Calculated properties

## Ti$_{4}$IrZn in P4/mmm
DFT (r2SCAN) results
states at Fermi level with spin-orbit coupling: 0.62 per eV per atom
cohesive energy with spin-orbit coupling: 4.89 eV/atom

## Cm$_{2}$GeBr$_{2}$ in P$\bar{3}$m1
r²SCAN+rVV10 shifted to the HSE06 gap results
calculated onset above band gap: 0.18 eV
onset of direct absorption at 10 per μm: 0.86 eV
direct absorption at 589 nm: 18 per μm
efficiency of an ideal solar cell 0.5 μm thick by direct absorption: 14.7 %

## NbV$_{2}$Pt$_{8}$ in C2/m
DFT (r2SCAN) results
volume: 15.1 Å³/atom

## CuScS$_{2}$ in C2/m
DFT (r2SCAN) results
field gradient Vzz (Cu): 3.48 ×10²¹ V/m²
field gradient's asymmetry (Cu): 0.06
quadrupole coupling size (Cu): 18.5 MHz
highest NQR line (Cu): 9.27 MHz
field gradient Vzz (Sc): -0.43 ×10²¹ V/m²
field gradient's asymmetry (Sc): 0.67

## ordered Ba$_{1.5}$Sr$_{0.5}$NF in Cm
DFT (r2SCAN) results
electron density of states mass: 0.92 m_e
effective density of conduction states at 300 K: 2.2e+19 per cm³
distance to the next conduction band: 0.76 eV
hole mass: 9.3 m_e
hole density of states mass: 19 m_e
effective density of valence states at 300 K: 2.1e+21 per cm³

## TiRh$_{4}$Al$_{5}$ in P4/mmm
DFT (r2SCAN) results
volume: 13.8 Å³/atom

## Th$_{3}$Sb$_{4}$ in I$\bar{4}$3d
r²SCAN+rVV10 results
gap slope with pressure: -21.5 meV/GPa
calculated gap slope with log volume: 1.81 eV
calculated least direct gap slope with log volume: 0.21 eV
hydrostatic bulk modulus: 84.4 GPa

## ScHf$_{2}$TaC$_{4}$ in P2/m
hybrid DFT (HSE06) results
calculated band gap: 0.00 eV

## HgZn2Te3 in Cc
r²SCAN shifted to the HSE06 gap with spin–orbit coupling results
refractive index at long wavelengths: 2.96
electronic permittivity: 8.77
refractive index at 589 nm: 3.37
birefringence at long wavelengths: 0.038
birefringence at 589 nm: 0.060
onset of direct absorption at 1 per μm: 1.18 eV

## La$_{2}$ScAl$_{2}$ in P4/mbm
DFT (r2SCAN) results
reflectance (450 nm): 51 %
reflectance (550 nm): 53 %
reflectance (633 nm): 50 %
reflectance (650 nm): 50 %

## CuAl$_{2}$ in Pnma
DFT (r2SCAN) results
field gradient Vzz (Cu): -1.73 ×10²¹ V/m²
field gradient's asymmetry (Cu): 0.89
quadrupole coupling size (Cu): 9.19 MHz
highest NQR line (Cu): 5.17 MHz

## Hg$_{2}$SnCl$_{2}$ in R$\bar{3}$m
r²SCAN with spin–orbit coupling results
valence spin splitting: 0.00 meV
valence spin splitting coefficient α: 0.00 eV Å
conduction spin splitting: 0.00 meV
conduction spin splitting coefficient α: 0.00 eV Å

## C$_{6}$H$_{14}$F$_{2}$MoN$_{2}$O$_{4}$ in C2/c
r²SCAN+rVV10 shifted to the HSE06 gap results
refractive index at long wavelengths: 1.67
electronic permittivity: 2.80
refractive index at 589 nm: 1.70
birefringence at long wavelengths: 0.211
birefringence at 589 nm: 0.234
Abbe number: 32

## AlVSbO$_{6}$ in P4$_{2}$nm
r²SCAN+U results
Neel temperature: 18 K
mean field temperature: 25 K
Curie Weiss temperature: -24 K
magnon bandwidth: 14 meV
fastest magnon speed: 8.4 km/s
slowest magnon speed: 4.4 km/s

## SrReN$_{3}$ in C2/c
DFT (r2SCAN) results
electron mass (at 9° from c): 1.4 m_e
electron mass (along b): 3.2 m_e
electron mass (at 9° from the normal to the bc plane): 9.1 m_e

## Ga$_{2}$Se$_{2}$S in Imm2
r²SCAN+rVV10 results
electron density of states mass: 0.20 m_e
effective density of conduction states at 300 K: 2.2e+18 per cm³
distance to the next conduction band: 1.26 eV
hole mass: 1.0 m_e
hole density of states mass: 2.0 m_e
effective density of valence states at 300 K: 6.9e+19 per cm³

## La$_{10}$Sn$_{4}$O$_{3}$ in I4/mmm
DFT (r2SCAN) results
states at Fermi level with spin-orbit coupling: 0.87 per eV per atom

## Ca2AgSb in P4/mmm
r²SCAN+rVV10 results
field gradient Vzz (Sb): -14.9 ×10²¹ V/m²
field gradient's asymmetry (Sb): 0.00
quadrupole coupling size (Sb): 195 MHz
highest NQR line (Sb): 58.6 MHz

## TlAcI in R$\bar{3}$m
r²SCAN+rVV10 results
mean Bader charge (Tl): -1.01 e
mean Bader charge (Ac): 1.77 e
mean Bader charge (I): -0.75 e

## Ca$_{2}$Ag$_{5}$Ga$_{5}$ in Pmmm
DFT (r2SCAN) results
mean Bader basin volume (Ca): 14.7 Å³
mean Bader basin volume (Ag): 20.8 Å³
mean Bader basin volume (Ga): 19.6 Å³

## NaAlVCl$_{6}$ in P$\bar{3}$1c
r²SCAN+U results
electron mass (in the ab plane): 21 m_e
electron mass (along c): 22 m_e

## Ag$_{3}$Zn$_{2}$Al$_{2}$ in P$\bar{1}$
DFT (r2SCAN) results
mean Bader basin volume (Ag): 18.8 Å³
mean Bader basin volume (Zn): 15.3 Å³
mean Bader basin volume (Al): 12.3 Å³

## C12H12N2O2S2Zn in Fdd2
r²SCAN+rVV10 results
energy above hull: 209 meV/atom
cohesive energy: 4.83 eV/atom
density: 1.84 g/cm³

## RbS$_{2}$ in I$\bar{4}$2d
r²SCAN+rVV10 results
electron density of states mass: 4.0 m_e
effective density of conduction states at 300 K: 2e+20 per cm³
distance to the next conduction band: 0.23 eV
hole mass: 5.8 m_e
hole density of states mass: 11 m_e
effective density of valence states at 300 K: 9.1e+20 per cm³